First-principles data

- ordered Hf₀.₇₅Zr₀.₂₅Se₂ in C2/m, #12, -2% biaxial strain in the (100) plane: PET-OMat-S+D3(BJ) (machine-learned potential) energy relative to the unstrained cell 8.548 meV/atom, mean in-plane stress, positive in tension -2.791 GPa
- PtHgO₂ in P2₁/c, #14, +1% uniaxial strain along [010]: SevenNet-0 (machine-learned potential) (remark: doubtful: it relaxed to a cell whose proportions differ from the given one's by over 8%) energy relative to the unstrained cell 0.132 meV/atom, uniaxial stress, positive in tension 0.283 GPa
- BN, sheet, +1% biaxial strain in its plane: LDA energy relative to the unstrained cell 5.972 meV/atom, mean in-plane stress, positive in tension 3.481 N/m
- ordered NiGe₀.₅Si₀.₅ in Pmc2₁, #26, +1.2% biaxial strain in the (001) plane: MACE-MPA-0 (machine-learned potential) energy relative to the unstrained cell 2.060 meV/atom, mean in-plane stress, positive in tension 2.113 GPa
- ordered Ge₂PBr₀.₅Cl₀.₅, two-dimensional (2D) nanosheet, +3% uniaxial strain in its plane, at right angles to a shortest lattice vector: GGA-PBEsol energy relative to the unstrained cell 1.877 meV/atom, uniaxial stress, positive in tension 1.099 N/m
- Ti₃CN₂ in P2₁/m, #11, -1% biaxial strain in the (001) plane: GFN1-xTB (tight binding) energy relative to the unstrained cell 2.345 meV/atom, mean in-plane stress, positive in tension -4.534 GPa
- SnSi3 in P-4m2, -1.5% biaxial strain in the (001) plane: GGA-PBE energy relative to the unstrained cell 4.467 meV/atom, mean in-plane stress, positive in tension -2.024 GPa
- PdSn4 in Ccce, -1% uniaxial strain along [001]: SevenNet-l3i5 (machine-learned potential) energy relative to the unstrained cell 0.264 meV/atom, uniaxial stress, positive in tension -0.344 GPa
- AlSc₂N₃ in Immm, #71, +0.5% uniaxial strain along [001]: PET-MAD-S 1.6 (machine-learned potential) energy relative to the unstrained cell 0.371 meV/atom, uniaxial stress, positive in tension 2.235 GPa
- ordered Ta₀.₅Nb₀.₅Ru₃ in P4/mmm, #123, +1.5% biaxial strain in the (100) plane: PET-OMat-S (machine-learned potential) energy relative to the unstrained cell 6.096 meV/atom, mean in-plane stress, positive in tension 4.304 GPa
- Mg₂ZnO₃ in I4/mmm, #139, -0.8% uniaxial strain along [100]: SevenNet-0 (machine-learned potential) energy relative to the unstrained cell 0.462 meV/atom, uniaxial stress, positive in tension -1.848 GPa
- SnPtS4 in P2/m, -2% biaxial strain in the (100) plane: LDA (remark: doubtful: it includes the strain energy of another functional's geometry) energy relative to the unstrained cell 3.272 meV/atom
- ordered Hf₀.₅Zr₀.₅O₂ in Pc, #7, +1.6% biaxial strain in the (001) plane, other dimensions held: PET-OMAD-S (machine-learned potential) energy relative to the unstrained cell 8.816 meV/atom, mean in-plane stress, positive in tension 7.924 GPa
- MgSc₇ in P-6m2, #187, +2.4% biaxial strain in the (0001) plane: PET-OMat-S (machine-learned potential) energy relative to the unstrained cell 8.373 meV/atom, mean in-plane stress, positive in tension 2.209 GPa
- TiNbGe₂ in Amm2, #38, +1.5% biaxial strain in the (100) plane, other dimensions held: LDA (remark: doubtful: it includes the strain energy of another functional's geometry) energy relative to the unstrained cell 16.10 meV/atom
- ordered CdS₀.₁₂₅Se₀.₁₂₅Te₀.₇₅ in Pmm2, #25, +1% biaxial strain in the (100) plane, other dimensions held: PET-OMAD-S (machine-learned potential) energy relative to the unstrained cell 1.905 meV/atom, mean in-plane stress, positive in tension 0.931 GPa
- C₃Si in P-4m2, #115, -2% biaxial strain in the (001) plane: GFN1-xTB (tight binding) energy relative to the unstrained cell 11.58 meV/atom, mean in-plane stress, positive in tension -11.65 GPa
- MgCdZn₄O₆ in P3m1, #156, +1.5% uniaxial strain along [1-100], other dimensions held: GGA-PBEsol energy relative to the unstrained cell 1.483 meV/atom, uniaxial stress, positive in tension 2.638 GPa
- LiFeS2O8 in C2/m, +0.75% biaxial strain in the (100) plane: SevenNet-l3i5 (machine-learned potential) energy relative to the unstrained cell 0.338 meV/atom, mean in-plane stress, positive in tension 0.589 GPa
- TaNbC in P-3m1, #164, -1.5% biaxial strain in the (11-20) plane: r²SCAN (remark: doubtful) energy relative to the unstrained cell 9.935 meV/atom
- ordered WS₁.₅Se₀.₅ in Cm, #8, -1% biaxial strain in the (100) plane: PBE+D3(BJ) energy relative to the unstrained cell 3.426 meV/atom, mean in-plane stress, positive in tension -2.917 GPa
- GeSi₂O₆ in C2, #5, +1.2% uniaxial strain along [001]: MACE-MPA-0 (machine-learned potential) energy relative to the unstrained cell 0.566 meV/atom, uniaxial stress, positive in tension 1.112 GPa
- Ca₃Pb in Pm-3m, #221, +1.6% uniaxial strain along [001]: PET-OMAD-S (machine-learned potential) energy relative to the unstrained cell 1.114 meV/atom, uniaxial stress, positive in tension 0.719 GPa
- Pt₄Pd in C2/m, #12, -1% biaxial strain in the (001) plane: EAM (force field) energy relative to the unstrained cell 2.663 meV/atom, mean in-plane stress, positive in tension -2.849 GPa
- MgGeN2 in P3m1, +1% biaxial strain in the (0001) plane, other dimensions held: LDA energy relative to the unstrained cell 2.554 meV/atom, mean in-plane stress, positive in tension 3.439 GPa
- ZrWSn₂Se₄S₄ in C2/m, #12, +1.5% biaxial strain in the (100) plane, other dimensions held: revPBE energy relative to the unstrained cell 2.667 meV/atom, mean in-plane stress, positive in tension 1.040 GPa
- CdPSe₃, two-dimensional (2D) nanosheet, +1% biaxial strain in its plane: GGA-PBEsol energy relative to the unstrained cell 1.343 meV/atom, mean in-plane stress, positive in tension 0.661 N/m
- sodium lanthanum titanate in P4/mmm, #123, +2.4% uniaxial strain along [010], other dimensions held: GGA-PBEsol energy relative to the unstrained cell 5.786 meV/atom, uniaxial stress, positive in tension 6.850 GPa
- InGaTe2 in I222, -4.5% biaxial strain in the (001) plane: GGA-PBE energy relative to the unstrained cell 20.23 meV/atom, mean in-plane stress, positive in tension -2.404 GPa
- wurtzite silicon carbide, +2.4% uniaxial strain along [1-100], other dimensions held: GFN1-xTB (tight binding) energy relative to the unstrained cell 7.816 meV/atom, uniaxial stress, positive in tension 9.084 GPa
- collinsite (Ca₂MgH₄P₂O₁₀), +2% biaxial strain in the (001) plane, other dimensions held: MACE-MPA-0 (machine-learned potential) energy relative to the unstrained cell 4.508 meV/atom, mean in-plane stress, positive in tension 3.298 GPa
- TiMo in Cmmm, -0.5% biaxial strain in the (001) plane: PET-OMat-S (machine-learned potential) energy relative to the unstrained cell 0.457 meV/atom, mean in-plane stress, positive in tension -0.934 GPa